crystal & symmetry & case & functional & remark & result \\
\hline
reaction [Pt(H2O)4]²⁺ + C2H7NO ⇌ [Pt(C2H7NO)(H2O)2]²⁺ + 2 H2O in aqueous solution & - & ligand, in any protonation state: ethanolamine & ωB97M-V/C-PCM//B3LYP-D4 with no outer waters & the same calculation in ωB97M-V/SMD missed its lab check & log10 of the complex formation constant at 25 °C 22.4 \\
4H-SiC & P63mc & Pb on C's site, on the 2b site with 4 Si neighbours at a mean 1.88 Å, with the pure elements as reservoirs & rev-vdW-DF2 with HSE06 band edges & not converged with the cell's size; not checked against measurements & formation energy with the Fermi level at midgap 9.63 eV; most stable charge state with the Fermi level at midgap 0.00 e \\
Br/MoSi2(110) (atomic adlayer, tetragonal substrate, Mo/Si termination) & - & supercell area of 1.25 nm² & harmonic free energies on rev-vdW-DF2 & not checked against measurements; rough, and ignores reactions; a lower bound, as no denser layer was counted & equilibrium coverage at 200 °C and 10 Pa Br2 8.8 per nm²; equilibrium coverage at 300 °C and 10 Pa Br2 7.2 per nm²; equilibrium coverage at 400 °C and 10 Pa Br2 7.2 per nm² \\
isolated neutral Ti–Ba atom pair & - & best candidate found for the electronic ground state & scalar-relativistic r²SCAN & - & HOMO energy at 2.2 Å -3.10 eV; HOMO energy at 2.4 Å -2.95 eV; HOMO energy at 2.6 Å -2.90 eV \\
loss of one H atom from adsorbed AlHCl to the Mo(110) surface, leaving AlCl* and H* & - & - & harmonic transition-state theory on rev-vdW-DF2 & this method missed its lab check on barriers & log10 of the forward rate coefficient in s⁻¹ at 200 °C 11.6; log10 of the forward rate coefficient in s⁻¹ at 300 °C 11.9; log10 of the forward rate coefficient in s⁻¹ at 400 °C 12.1; log10 of the reverse rate constant in s⁻¹ at 300 °C, per site at unit coverages 10.4 \\
free-standing Hf0.5Zr0.5O2 slab (parent phase: monoclinic P21/c, orientation: (011), cation layers: 6) & - & layered order with Hf and Zr each on every other plane, no surface passivation & HSE06 on r²SCAN+rVV10 geometries & not checked against measurements; the k-mesh can miss a band edge & mean ionization potential (IP) of the top and bottom surfaces 6.96 eV; electron affinity averaged over both surfaces 1.69 eV; computed VBM–CBM gap (counting any surface states) 5.27 eV \\
substitutional Al at a top-layer Si site of the Si-terminated PtSi(011) surface & - & shortest axis b, longest axis c & rev-vdW-DF2 & - & height h of Al above the top atoms of the bare surface -0.06 Å; Δr(Al) relative to the lattice site 0.07 Å; minimum Al–Pt interatomic distance 2.50 Å; minimum Al–Si interatomic distance 2.72 Å; atoms-in-molecules (AIM) charge of aluminum 1.59 e; maximum relaxation distance of any host atom 0.04 Å \\
reaction SiF2(NiPr2)⁺(g) → SiF(NiPr2)(g) + F⁺(g) & - & - & ωB97M-V//ωB97X-D3(BJ) & not checked against measurements & reaction energy for dissociation at 0 K 15.19 eV \\
adsorbed Mo(CO)6 on a bare β-Ga2O3 (010) surface & - & intact molecule, surface coverage 0.73 nm^-2 & RPBE-D3//r²SCAN+rVV10 & not checked against measurements; the surface is metastable, as it has a lower form & Ead (negative values indicate attraction to the surface) -0.69 eV \\
a-Si3N4 with 4.3 NH2 sites/nm² and 4.3 NH sites/nm² & - & band of the N-H stretch of weakly hydrogen-bonded NH bonded to two Si (one mode per cell), 1.2 nm² surface cell & rev-vdW-DF2 & such values missed their lab check in r2SCAN+rVV10; one small patch, and a learned potential made the glass & harmonic frequency ω 3346 cm⁻¹ \\
amorphous Ga-Zn-O with Ga:Zn = 5:1 & - & random atom, non-defective & LAK ΔSCF on r²SCAN geometries & not checked against measurements; a learned potential made the glass & ΔBE(Zn 2p) relative to the Zn mean in the defect-free film (max of 4 sites) -0.13 eV; 1σ width of the Zn 2p core-level shift (CLS) distribution for 4 sites 0.20 eV \\
HF on aminated m-HfO2(001) with 3.8 nm⁻² of bridging NH2 and 3.8 nm⁻² of bridging OH & - & intact molecule, surface coverage 0.95 nm^-2 & rev-vdW-DF2//r²SCAN+rVV10 & not checked against measurements; the surface is metastable, as it has a lower form; at best metastable, as a reacted form is lower in r2SCAN+rVV10 & Ead (negative values indicate attraction to the surface) -0.40 eV \\
organosilicate glass (SiCOH) with CH2 as a quarter of its bridges (modelled as Si32C16O48H32) & - & reaction Si-O + HBr → Si-Br + H-O of one molecule with one Si-O bond, at one 1.62 Å bond picked as typical, with the attacked Si bonded to 4 O, and the leaving O to 2 Si at an angle of 144° to the bond & r²SCAN on r²SCAN+rVV10 geometries & the same calculation in r2SCAN+rVV10 missed its lab check on reaction energies; the glass is a bond-switching model; the attacked bond doesn't fully break & overall reaction energy from the free gas molecule and guest-free glass to the product (negative if downhill) 1.17 eV \\
gas-phase ion-pair formation e⁻ + HNEt2 → CH3CHNHCH2CH3⁺ + H⁻ + e⁻ & - & parent molecule: diethylamine & r²SCAN-D4//ωB97X-D3(BJ) & not checked against measurements & Eth (thermochemical, 0 K) 8.28 eV \\
In-Ga-Zn oxide (amorphous, 3:1:1 metal atomic ratio) & - & Ga atom (bonded to 5 O; 3.55 Å from the defect) at interstitial H (charge +1; as a hydroxyl; nearest metals In at 2.4 Å, In at 2.5 Å, In at 2.6 Å, Ga at 3.1 Å and In at 3.1 Å) & HSE06 on r²SCAN geometries & such values missed their lab check; a learned potential made the glass & C_Q(⁷¹Ga) 15.3 MHz \\
(2×1) dimer reconstruction of silicon (100) bearing one chemisorbed hydrogen atom on each dimer atom & - & reaction Si-H* + SiHCl3 → Si-Cl* + SiH2Cl2 (ligand's swap with surface hydrogen), cell area 1.18 nm² & transition-state theory on HSE06-D3(BJ)//r²SCAN+rVV10 & not checked against measurements & log10 of the rate constant (s⁻¹) for reaction from the adsorbed state at 300 °C -1.2; log10 of the rate constant (s⁻¹) for reaction from the adsorbed state at 400 °C 0.8 \\